| compound | case | method | remark | segregation energy ΔE_seg from a bulk Mo substitutional site (negative if bound) [eV] |
|---|---|---|---|---|
| solute Ga at a Σ = 3 (110) twist boundary in BCC Mo | most open Mo substitutional site, solute coverage 1/0.84 nm⁻² | r2SCAN | this method missed its lab check | 0.07 |